SiO$_2$(101) surface in the α-cristobalite phase with a silanol number of 4.9 OH/nm² (single silanols), etch step (*O)3Si(SH) + HF(g) + H2O(g) → (*O)3SiF + H2O(g) + H2S(g) (HF replacing SH, with H2O as the proton's relay), computational cell spanning 1.63 nm² in the surface plane by HSE06-D3(BJ)//r²SCAN+rVV10 with a ωB97M-V cluster correction (remark: not checked against measurements) => co-adsorption energy of both molecules before reaction (negative if bound) -1.25 eV
reaction Pt(acac)2(g) + 23 O3(g) → Pt(s) + 10 CO2(g) + 23 O2(g) + 7 H2O(g), acac: acetylacetonate by CCSD(T) with measured sublimation enthalpies => reaction enthalpy at 298 K -87.79 eV
hydroxylated monoclinic HfO2(001), with 7.6 bridging OH per nm², band of the O-H stretch of OH bonded to two Hf (the lower in wavenumber of 2 such; one mode per cell) at the reacting site after the step O-H* + O-MoO2Cl* → (O)2MoO2* + HCl (earlier: MoO2Cl2 binds at O-H and loses Cl as HCl), 1.1 nm² cell by r²SCAN+rVV10 (remark: not checked against measurements; the product may have lower forms) => infrared intensity (per cell, field normal to the surface) 8.3 km/mol
bare Ag(111), ordered monolayer of the amine C18H39N (R-NH2 → RNH2*, R = octadecyl), 4.63 molecules per nm², 1 per cell by BEEF-vdW on rev-vdW-DF2 geometries (remark: not checked against measurements) => reaction energy per molecule (from the uncoated surface and the gas, negative if favourable) -1.29 eV, work function of the uncoated surface 4.64 eV
V_Ga near the SiO$_2$/Al$_{0.25}$Ga$_{0.75}$N interface on the polar faces of Al$_{0.25}$Ga$_{0.75}$N, 5.8 Å into the Al$_{0.25}$Ga$_{0.75}$N from interface 1, the metal face, (0001), of Al$_{0.25}$Ga$_{0.75}$N against SiO$_2$, site bonded to 4 N by HISS (remark: one site in one model; not converged with the cell's size; an unsure charge correction; the same calculation in HSE06 missed its lab check) => effective correlation energy U (charge -1) 0.47 eV, effective correlation energy U (charge -2) 0.37 eV
amorphous In$_2$O$_3$ with one added Ni atom, E$_F$ = E$_{CBM}$ − E$_g$/2 by HSE06 on r²SCAN geometries (remark: not checked against measurements; a learned potential made the glass) => most stable charge state 3 e
wurtzite AlN alloyed with Ca and Zr at 8.33% and 8.33% of the cation sites, respectively, (0001) epitaxial film, biaxial strain of -1%, alloy modelled by one Al$_{40}$Ca$_4$Zr$_4$N$_{48}$ SQS, spatially uniform P reversal passing through hexagonal BN-like layers by HSE06 on r²SCAN+rVV10 geometries => calculated band gap (at the transition state) 2.73 eV
SiCl$_2$(CH$_3$)(N(CH$_3$)$_2$)(g) + HCl(g) → SiCl$_3$N(CH$_3$)$_2$(g) + CH$_4$(g) by transition-state theory with Eckart tunneling on PBE0-D3(BJ)//ωB97X-D3(BJ) (remark: the same calculation in ωB97M-V missed its lab check on rates) => log10 of the rate constant in cm³ molecule⁻¹ s⁻¹ (100 °C, high-pressure limit) -39.1, log10 of the rate constant in cm³ molecule⁻¹ s⁻¹ (200 °C, high-pressure limit) -33.8, log10 of the rate constant in cm³ molecule⁻¹ s⁻¹ (300 °C, high-pressure limit) -30.3, log10 of the rate constant in cm³ molecule⁻¹ s⁻¹ (400 °C, high-pressure limit) -27.8
elementary step CH$_3$CHCHC* → CH$_2$CHCHC* + H* on Si-terminated MoSi$_2$(10$\bar{1}$1) (hexagonal phase) by harmonic transition-state theory on RPBE//rev-vdW-DF2 => log10 of the forward rate constant in s⁻¹ (200 °C) 0.5, log10 of the forward rate constant in s⁻¹ (300 °C) 2.7, log10 of the forward rate constant in s⁻¹ (400 °C) 4.2, log10 of the backward rate constant in s⁻¹ (300 °C, per site at unit coverages) 2.6
outward hopping of B atoms at the CoSi$_2$(110) surface with Co/Si termination, 1.2 B atoms/nm², from the most stable subsurface site within 2.15 Å of the surface to the most stable surface site by BEEF-vdW on rescaled rev-vdW-DF2 geometries (remark: not checked against measurements; a host atom moved far off its site) => overall barrier (without zero-point energy) 0.34 eV
reaction Ni(CH2CHCH2)(Cp)* → Ni(CH2CHCH)(Cp)* + H* on Si-terminated NiSi2(111) precovered with 7.8 Cl per nm², 1.15 nm² of surface per periodic cell by harmonic transition-state theory on rev-vdW-DF2 (remark: this method missed its lab check on clean surfaces' barriers; the surface itself rearranges; the layer rearranges into a higher form than its reference, and a lower one may exist; may be too fast, as any rise to the separated fragments isn't counted) => log10 of the forward rate constant in s⁻¹ (200 °C) -10.2, log10 of the forward rate constant in s⁻¹ (300 °C) -6.4, log10 of the forward rate constant in s⁻¹ (400 °C) -3.7, log10 of the reaction probability per collision from the gas (300 °C, if the layer doesn't block it) -18.0
InAl3P4 (space group P-43m), Ce on Al's site, an ordered alloy by G₀W₀@r²SCAN + r²SCAN relaxation energies (remark: less sure for a partly filled d or f shell; the host's gap may be too narrow; a doubtful quasiparticle; not converged with the cell's size; not checked against measurements) => transition level above valence band (+1/0) 0.71 eV